Simulation summary

Ga3AlAs4 [Amm2] / r2SCAN / average electron effective mass: 0.07 mₑ
Ti5SiN8 [R-3m] / PBE / average electron effective mass: 0.37 mₑ
ordered MoS0.5Se1.5 [P3m1], biaxially strained by +2% in the (0001) plane / GFN1-xTB (tight binding) (remark: doubtful: it relaxed to a cell whose proportions differ from the given one's by over 8%) / average electron effective mass: 0.88 mₑ
MnS [I-4m2] / LDA (remark: doubtful: the gap is so narrow that the bands may be inverted) / average electron effective mass: 1.95 mₑ
W2Mo2S7Se [Pm], uniaxial strain ε = -3% along [010] / PBE+D3(BJ) (remark: doubtful) / average electron effective mass: 0.55 mₑ
YInN2 [P-3m1], external pressure of 4 GPa / PBEsol / average electron effective mass: 0.31 mₑ
ordered ZnS0.2Se0.8 [R3m], (0001) plane strained biaxially by +1%, remaining dimensions unchanged / PBE+D3(BJ) / average electron effective mass: 0.11 mₑ
SiSe2 [Ibam] / PBE+D3(BJ) / average electron effective mass: 0.57 mₑ
Pb4SnSeTe4 [Imm2], uniaxial strain ε = +1.2% along [001] / PBE / average electron effective mass: 0.15 mₑ
InGa2P3 [Cm], +2.25% uniaxial deformation along [100], cell otherwise fixed / LDA / average electron effective mass: 0.08 mₑ
ordered Mg0.5Zn0.5O [R3m], biaxially strained by -1.2% in the (0001) plane / r²SCAN+D3(BJ)-ATM / average electron effective mass: 0.28 mₑ
Pb2SnTiO6 [Pmm2], +2.25% [100]/[001] shear strain / PBE / average electron effective mass: 0.82 mₑ
Rb4HfPtBr12 [P-3m1] / PBEsol / average electron effective mass: 0.84 mₑ
ScY2AlN4 [P-42m] / PBE / average electron effective mass: 0.35 mₑ
KZnCO3F [P-6m2] / r²SCAN+rVV10 / average electron effective mass: 0.42 mₑ
ordered Sc0.875In0.125N [Cmmm] / PW91 (remark: doubtful: the gap is so narrow that the bands may be inverted) / average electron effective mass: 0.22 mₑ
SrGa2As2 [P21/c], -3% biaxial strain in the (001) plane / revPBE+D3(BJ) / average electron effective mass: 0.29 mₑ
Ge4SSe3 [Pm], -2.4% biaxial strain in the (001) plane, other dimensions held / rev-vdW-DF2 / average electron effective mass: 0.20 mₑ
Ba3Ti2SnO9 [Cmmm] / r²SCAN+rVV10 / average electron effective mass: 2.17 mₑ
Zn4SSe2Te [P3m1] / PBEsol / average electron effective mass: 0.11 mₑ
Sc5GaN6 [P2/m] / optB88-vdW / average electron effective mass: 0.23 mₑ
K2SiO3 [C2/c] / PBE / average electron effective mass: 0.54 mₑ
SnHfSSe3 [P3m1] / PBE+D3(BJ) / average electron effective mass: 0.39 mₑ
Sc5BN6 [R32] / r²SCAN+rVV10 / average electron effective mass: 1.02 mₑ
ordered Mg0.75Zn0.25O [P3m1], biaxially strained by -1.5% in the (11-20) plane / PBE+D4 / average electron effective mass: 0.31 mₑ
anatase (TiO2), biaxially strained by -2% in the (100) plane / GFN1-xTB (tight binding) (remark: doubtful) / average electron effective mass: 1.06 mₑ [experiment: unstrained TiO2 (anatase, I41/amd): electron mass = 1 m_e (smallest effective mass, slightly oxygen-deficient)]
ordered Sr0.5Ca0.5S [P4/mmm] / PBEsol (remark: doubtful) / average electron effective mass: 0.40 mₑ
SrCaTi2O6 [I-42m], (001) plane strained biaxially by +1.6%, remaining dimensions unchanged / PBEsol (remark: doubtful) / average electron effective mass: 0.76 mₑ
In2Al3P2As3 [Imm2], lattice fixed to that of Ga2Al3P2As3 / revPBE+D3(BJ) (remark: doubtful) / average electron effective mass: 0.32 mₑ
high tridymite (SiO2), biaxially strained by -1.6% in the (10-10) plane / PBE+D3(BJ) / average electron effective mass: 0.61 mₑ [experiment: SiO2 (amorphous): electron mass = 0.5 m_e (film, tunnelling effective mass, thermally grown thin oxide, Fowler-Nordheim tunnelling)]
SnO2 [P6222] / mBJ / average electron effective mass: 0.47 mₑ [experiment: SnO2 (P42/mnm): electron mass = 0.3 m_e (density-of-states)]
BaTaSbO6 [F-43m], lattice fixed to that of SrTaSbO6 / LAK / average electron effective mass: 0.37 mₑ